β-sodium disulfide in P6_3/mmc, No. 194, (0001) in-plane biaxial strain of +3% | PBE+D3(BJ) | calculated band gap: 1.39 eV
Hf3Pt in P63/mmc | MACE-MPA-0 (machine-learned potential) | ΔEf: -0.43 eV/atom